First-principles data

bulk diffusion of Si in Mo by r²SCAN (remark: this method missed its lab check) => energy of the substitutional Si above the most stable state of Si there 0.00 eV, energy of the pair of substitutional Si and a vacancy on Mo sites above the most stable state of Si there 2.87 eV
bulk diffusion of Si in W by RPBE (remark: the same calculation in r2SCAN missed its lab check) => energy of the substitutional Si above the most stable state of Si there 0.00 eV, energy of the pair of substitutional Si and a vacancy on W sites above the most stable state of Si there 2.90 eV